Computed values

- wurtzite GaN (P63mc), Cd on Ga's site next to Fe on Ga's site, charge -1, spin 5/2, about Cs symmetry, nucleus: Ga with 4 N at 1.90 to 1.96 Å, 3.2 Å from the atom with the most spin, mean of 2 alike: PBEsol on HSE06 geometries (remark: the isotropic part lacks core polarization) isotropic ⁶⁹Ga hyperfine coupling a 13.7 MHz, axial ⁶⁹Ga hyperfine coupling b (A∥ = a + 2b) 1.77 MHz